First-principles data

| Compound | Theory | Remark | Formation energy (against CH4(g) and H2(g)) [eV] |
|---|---|---|---|
| CH3CC(ads) on NiAl(100) with Al termination | r2SCAN+rVV10//rev-vdW-DF2 | the same calculation in rev-vdW-DF2 missed its lab check | 3.28 |